First-principles data

Compound, Case, Method, Remark, Result
V_O near the Al₂O₃/In₀.₅Ga₀.₅As(001) interface (As-terminated In₀.₅Ga₀.₅As), "3.6 Å into the amorphous Al2O3 from interface 2, the lower As-terminated (001) face of In0.5Ga0.5As against Al2O3, at a site bonded to 3 Al", r²SCAN, one site in one model; a metastable level in HSE06; includes a wider rearrangement of the stack; not converged with the cell's size; the same calculation in HSE06 missed its lab check, transition level above valence band of In0.5Ga0.5As (+1/0) 0.07 eV
As at the Ga site near the interface of pseudomorphic In₀.₅Ga₀.₅As on an InP(001) substrate, "distance from interface 1 into In₀.₅Ga₀.₅As = 8.1 Å, 4 bonds to As", HISS, one site in one model; the same calculation in HSE06 missed its lab check, transition level above valence band of In0.5Ga0.5As (+2/+1) 0.32 eV; transition level above valence band of In0.5Ga0.5As (+1/0) 0.63 eV